1. BaNaBO3 [C2/m]: r2SCAN elastic stiffness C46 -6.0 GPa
2. CuAu-ordered InCuTe2: GW (G0W0 from r2SCAN) renormalisation factor Z at the valence-band maximum 0.70, QP renormalization factor Z_CBM 0.75
3. SnZrSc2 [P4/mmm]: r2SCAN formation energy per atom -0.42 eV atom⁻¹
4. Tl3HgSr4 [I4/mmm]: r2SCAN DOS at the Fermi level (SOC included) 0.67 per eV per atom
5. MnCsF4 [P4/n]: HSE06 calculated VBM–CBM gap 3.66 eV
6. Al5Fe6V [P2/m]: r2SCAN formation energy per atom -0.19 eV atom⁻¹
7. RhTi6Te2 [P-62m]: r2SCAN DOS at the Fermi level (SOC included) 0.80 per eV per atom
8. Zn8Pd4Sr [I4/mmm]: r2SCAN palladium 4d occupation number per atom 9.6, band center ε_4d − E_F of occupied Pd states -3.42 eV, zinc 3d occupation number per atom 10, band center ε_3d − E_F of occupied Zn states -7.54 eV